When the (0001) facet of Ti3Pd2C2 [#166] is calculated with DFT-r2SCAN, the surface energy σ is 0.98 J/m2.
When the (101) facet of ZrW2N4 [#60] is calculated with DFT-r2SCAN, the surface energy σ is 2.52 J/m2.
When BaClF [#62] is calculated with DFT-r2SCAN, the bulk modulus B is 48 GPa. In experiments on BaClF (P4/nmm), the bulk modulus is 62 GPa.
When Mg13ZnGe14Sb27P [P1] (element: P) is calculated with PBEsol, harmonic, the lowest Γ-point optical phonon frequency (PBEsol, negative if imaginary) is 32 cm⁻¹, the highest Γ-point phonon frequency without LO-TO splitting (PBEsol) is 333 cm⁻¹, the largest imaginary phonon frequency from PBEsol (shown as negative, 0 if none) is 0 cm⁻¹, the PBEsol highest phonon frequency ω_max is 333 cm⁻¹, the average phonon wavenumber in GGA-PBEsol is 152 cm⁻¹ and the top-to-bottom frequency ratio of the lowest-lying gap in the PBEsol phonon spectrum (1 when there is no gap) is 1.18.
When Na6Ag4Mg5Si5O20 [#7] is calculated with r2SCAN+rVV10, the formation energy per atom is -2.41 eV per atom.
When Ni3Ga2GeSi3 [#59] is calculated with DFT-r2SCAN, the calculated density is 6.33 g/cm^3, the formation energy ΔE_cp relative to the most competing phases is 16 meV per atom, the E_coh per atom is 4.51 eV per atom and the DOS at E_F is 0.22 per eV per atom.
When Ir2Si2O7 [C2/m] is calculated with DFT-r2SCAN, the calculated density is 7.53 g/cm^3, the formation energy ΔE_cp relative to the most competing phases is 333 meV per atom and the E_coh per atom is 5.63 eV per atom.
When Nd3Ni4As4 [#71] is calculated with DFT-r2SCAN, the volume per atom is 18.1 Å^3/atom.